compound, space group, method, result
TlHg2InCl4, #1, r²SCAN + SOC, r2SCAN gap with the coupling 1.41 eV
MoPd4Pt4, #139, DFT-r2SCAN, states at the Fermi level per eV per atom of its element (Mo 4d) 0.93; states at the Fermi level per eV per atom of its element (Pd 4d) 0.54; states at the Fermi level per eV per atom of its element (Pt 5d) 0.77
AuSb, Cm, DFT-r2SCAN, states at Fermi level with spin-orbit coupling 0.34 per eV per atom
RhPt3Bi4, P2/m, DFT-r2SCAN, interband ε2 (0.5 eV) 52; interband ε2 (0.75 eV) 53; interband ε2 (1 eV) 48; interband ε2 (1.25 eV) 38; interband ε2 (1.5 eV) 33; interband ε2 (2 eV) 18
Y6Ru5Pt, #71, DFT-r2SCAN, plasma frequency 5.60 eV; rms Fermi velocity 6.96 ×10⁵ m/s; resistivity times mean free path 11.2 ×10⁻¹⁶ Ω m²; lowest plasma frequency 5.11 eV; highest plasma frequency 6.10 eV; resistivity times mean free path along best axis 9.35 ×10⁻¹⁶ Ω m²
C12H10Br4Hg2N4, P-1, r²SCAN+rVV10, mean Bader basin volume (Hg) 22.7 Å³; mean Bader basin volume (C) 10.2 Å³; mean Bader basin volume (N) 13.4 Å³; mean Bader basin volume (H) 6.0 Å³; mean Bader basin volume (Br) 36.7 Å³
Y5MgAu6, #71, DFT-r2SCAN, resistivity times mean free path along worst axis 17.9 ×10⁻¹⁶ Ω m²
EuTiSbO6, #149, DFT-r2SCAN, mean electron effective mass 10.00 electron masses
CaMn(SeO4)2, #148, DFT-HSE06, sizes of the largest moments within atomic spheres (Mn) 4.32 μB
Ti4Ni3Ga, #166, DFT-r2SCAN, shear modulus 35.5 GPa; Young's modulus 98.9 GPa; Poisson ratio 0.39; density 6.49 g/cm³; hydrostatic bulk modulus 154 GPa; universal anisotropy index 0.69
K2SCl4, #139, r²SCAN+rVV10, mean Bader charge (K) 0.87 e; mean Bader charge (S) 0.39 e; mean Bader charge (Cl) -0.53 e
Ca2TaPt4Ge3, #115, DFT-r2SCAN, reflectance (450 nm) 50 %; reflectance (550 nm) 46 %; reflectance (633 nm) 45 %; reflectance (650 nm) 46 %
KGe2Cl6, #12, r²SCAN+rVV10, nearest neighbours (Ge–Cl) 2.25 Å; nearest neighbours (K–Cl) 3.10 Å
C12H14N6O, Cc, r²SCAN+rVV10, "electrons per atom (filled shells, N 2p) 3.2; band centre from the valence band top (filled shells, N 2p) -4.13 eV"
BaCa2Bi2, P-3m1, r²SCAN+rVV10, hole mass (in the ab plane) 2.1 m_e; hole mass (along c) 0.33 m_e
Gd2(C3H2O6)3·6H2O, #155, r²SCAN+rVV10, mean Bader basin volume (Gd) 13.5 Å³; mean Bader basin volume (H) 1.6 Å³; mean Bader basin volume (C) 4.7 Å³; mean Bader basin volume (O) 15.8 Å³